Calculated properties

MoTaS2Te2 (space group No. 156) was studied in PET-OMat-S (machine-learned potential) (remark: doubtful: it includes the strain energy of another functional's geometry), where its formation energy equals -0.59 eV per atom.